{"compound": "a-Si0.95Al0.05OxNy (N/(N+O) = 0.5)", "method": "r2SCAN with HSE06's shift", "remark": "a learned potential made the glass", "theoretical Tauc gap [eV]": 5.062, "refractive index at 633 nm": 1.773}
{"compound": "a-Hf0.79Zr0.21OxNy (N/(N+O) = 0.07)", "method": "r2SCAN+rVV10", "remark": "a learned potential made the glass", "mean Born charge (Hf) [e]": 5.03, "mean Born charge (N) [e]": -3.17, "mean Born charge (O) [e]": -2.57, "mean Born charge (Zr) [e]": 5.15}
{"compound": "a-O0.6Sc0.4", "system": "ytterbium substitutional on scandium (YbSc)", "method": "HSE", "remark": "this method missed its lab check; a learned potential made the glass; only 3 of 6 sites gave a value", "standard deviation over sites of the vertical level above valence band (charge +1 to 0) [eV]": 0.19}
{"compound": "a-Si0.78Al0.17Ta0.05O1.94", "method": "r²SCAN", "remark": "a learned potential made the glass", "formation energy [eV/atom]": -2.941}
{"compound": "a-Zr0.51Bi0.3Ti0.19O1.85", "method": "r2SCAN+rVV10", "remark": "a learned potential made the glass; this method failed its lab check; its conductivities tend to be low", "Allen-Feldman thermal conductivity at 300 K [W/(m K)]": 0.798, "thermal diffusivity at 300 K [mm²/s]": 0.339}
{"compound": "a-Ba0.34Ti0.07Te0.59O1.66", "method": "r2SCAN+rVV10", "remark": "a learned potential made the glass", "harmonic heat capacity (100 K) [J/(g K)]": 0.195, "harmonic heat capacity (150 K) [J/(g K)]": 0.255, "harmonic heat capacity (200 K) [J/(g K)]": 0.297, "harmonic heat capacity (250 K) [J/(g K)]": 0.328, "harmonic heat capacity (300 K) [J/(g K)]": 0.351, "harmonic heat capacity (400 K) [J/(g K)]": 0.381}
{"compound": "a-Al0.66Ta0.21Hf0.13O1.775", "method": "r2SCAN+rVV10", "remark": "a learned potential made the glass", "mean Born charge (Al) [e]": 3.00, "mean Born charge (Hf) [e]": 4.70, "mean Born charge (O) [e]": -2.08, "mean Born charge (Ta) [e]": 5.30}
{"compound": "a-C-Si (50 at.% Si, balance C, 2.539 g/cc)", "method": "r2SCAN+rVV10", "remark": "a learned potential made the glass", "Young's modulus [GPa]": 233.683, "mean bond length [Å]": 1.940, "formation energy [eV/atom]": 0.244, "pressure [GPa]": -12.786}
{"compound": "amorphous Ge34In10Te56", "method": "r2SCAN+rVV10", "remark": "a learned potential made the glass", "density [g/cm³]": 5.569, "Young's modulus [GPa]": 28.489, "mean coordination": 3.020, "mean bond length [Å]": 2.752, "formation energy [eV/atom]": -0.038}
{"compound": "amorphous Si60P30Al10 oxide", "method": "r2SCAN+rVV10", "remark": "a learned potential made the glass", "Cahill-Pohl minimum thermal conductivity at 300 K [W/(m K)]": 0.98, "Cahill-Pohl minimum thermal conductivity at high temperature [W/(m K)]": 1.1, "longitudinal speed of sound [km/s]": 5.38, "transverse speed of sound [km/s]": 3.20}
{"compound": "a-Ge43S36Si21", "method": "r2SCAN+rVV10", "remark": "a learned potential made the glass; this method failed its lab check; its conductivities tend to be low", "Allen-Feldman thermal conductivity at 300 K [W/(m K)]": 0.280, "thermal diffusivity at 300 K [mm²/s]": 0.183}
{"compound": "amorphous Ge22Sn12Te66", "method": "r2SCAN+rVV10", "remark": "a learned potential made the glass; its conductivities tend to be high", "Cahill-Pohl minimum thermal conductivity at 300 K [W/(m K)]": 0.26, "Cahill-Pohl minimum thermal conductivity at high temperature [W/(m K)]": 0.26, "longitudinal speed of sound [km/s]": 2.36, "transverse speed of sound [km/s]": 1.28}
{"compound": "a-O0.6667Sn0.3333", "system": "interstitial chlorine atom (Cl(i))", "method": "HSE", "remark": "this method missed its lab check; a learned potential made the glass; only 3 of 6 sites gave a value; often inside a band", "standard deviation over sites of the vertical level above valence band (charge 0 to -1) [eV]": 0.11}
{"compound": "a-Hf0.88Si0.12O2", "method": "r2SCAN+rVV10", "remark": "a learned potential made the glass", "density [g/cm³]": 8.72}
{"compound": "amorphous Al3O3N", "system": "C on Al's site", "method": "HSE", "remark": "this method missed its lab check in oxides; a learned potential made the glass; only 2 of 6 sites gave a value", "standard deviation over sites of the vertical level above valence band (charge +1 to 0) [eV]": 0.37}
{"compound": "a-S19Se74Sn7", "method": "r2SCAN+rVV10", "remark": "a learned potential made the glass", "density [g/cm³]": 3.950, "Young's modulus [GPa]": 11.281, "mean coordination": 2.153, "mean bond length [Å]": 2.365, "formation energy [eV/atom]": 0.025}